Calculated properties

When WCdInF6 (P312) is calculated with DFT (PBEsol) (remark: doubtful: the cells may be in different spin or electronic states, so their differences needn't come from the stated change), the heat of formation is -1.91 eV atom⁻¹. We ran M05-2X on Sc3BiSeTe5 (Cm) (+2% biaxial strain in the (100) plane, other dimensions held) and found that its computed direct band gap is 3.668 eV. We ran HSE06 hybrid DFT on monoclinic Al₃AsGaP₂Sb (Cm) and found that its atomic volume is 23.1 Å³/atom. When orthorhombic Mg₃MoP₄ (Pmn2₁) (uniaxially strained by -1% along [100]) is calculated with HSE06 hybrid DFT, the longest Mg bond length in the first coordination shell is 2.588 angstrom and the avg. transverse strain εT is 0.386 %.